- TiTaAl₆ (Cmmm): r²SCAN lattice parameter a 5.408 Å, lattice constant b 8.551 Å, cell parameter along the c axis 5.408 Å